Simulation summary

Formula, Symmetry, System, Method, Remark, Cell volume per atom [A^3/atom]
MnAl2TiO6, R3, ε_biax = +0.5% in the (0001) plane, rigid-ion Morse (force field), not the ground state, 10